First-principles data

Formula; Symmetry; Theory; Volume [Å³ per atom]
BaSrRu2Te2O12; C2, #5; r2SCAN+rVV10; 15